Task: estimate the evGW0@r²SCAN result for a Sn-for-Si substitution in ZnSiO3 [#72] (with 12.5% tin).
Answer: theoretical largest eigenvalue gap in the neighborhood of the Fermi level 6.115 eV and theoretical HOMO-LUMO energy gap ΔE_HL 6.115 eV

Task: estimate the r²SCAN+rVV10 result for a neutral native Ge interstitial in Sn4Ge3Si9 [#6] (supercell size: 32 atoms).
Answer: theoretical largest eigenvalue gap in the neighborhood of the Fermi level 0.250 eV and theoretical HOMO-LUMO energy gap ΔE_HL 0.000 eV

Task: estimate the OFR2 result for a neutral missing Se atom (next to 2 Cd and 2 Mg) in Cd2MgSe3 [#44] (supercell size: 30 atoms).
Answer: theoretical largest eigenvalue gap in the neighborhood of the Fermi level 1.713 eV and theoretical HOMO-LUMO energy gap ΔE_HL 1.713 eV

Q: What does optB88-vdW give for CsSiP2O7F [#4]?
A: The theoretical largest eigenvalue gap in the neighborhood of the Fermi level is 5.311 eV and the theoretical HOMO-LUMO energy gap ΔE_HL is 5.311 eV.